Simulation summary

Formula & Symmetry & Case & Functional & Remark & Result \\
\hline
rock-salt InTe & - & Ag dopant on an In site (AgIn), substituted fraction x = 1/16 & r²SCAN & - & density of states within about 0.4 eV of the Fermi energy 0.393 states/eV per atom \\
C15b Cu4InYb & - & neutral Yb vacancy (VYb), supercell of 24 atoms & PBEsol & doubtful: the average over energy may be far from the value at the Fermi level itself, and can even change the other way & density of states within about 0.4 eV of the Fermi energy 1.553 states/eV per atom \\
CaPtGa5 & P4/mmm & Zn substituting for Ga (12-fold site), 1 in 20 & PBEsol & - & density of states within about 0.4 eV of the Fermi energy 0.301 states/eV per atom \\
AgGa10La2 & C2/m, monoclinic & - & BEEF-vdW & - & density of states within about 0.4 eV of the Fermi energy 0.333 states/eV per atom \\
AsBi2PSc4 & P2/m, monoclinic & neutral Sc vacancy (VSc) (next to 1 As, 3 Bi and 2 P), supercell of 32 atoms & HSE06 & - & density of states within about 0.4 eV of the Fermi energy 0.235 states/eV per atom \\
FeY4Zn3 & P4/mmm, tetragonal & Ga dopant on a Zn site (GaZn) (14-fold site), substituted fraction x = 1/12 & HSEsol & - & density of states within about 0.4 eV of the Fermi energy 0.593 states/eV per atom; spin polarization near the Fermi level -3.14 %; largest local spin magnetic moment μ_spin 3.373 μ_B \\
GaPtRh6 & C2/m, monoclinic & neutral Ga-on-Pt antisite defect (GaPt), supercell of 32 atoms & vdW-DF3-opt2 & - & density of states within about 0.4 eV of the Fermi energy 1.164 states/eV per atom \\
Ca5In & P4/mmm, tetragonal & - & r2SCAN+rVV10 & - & density of states within about 0.4 eV of the Fermi energy 0.867 states/eV per atom \\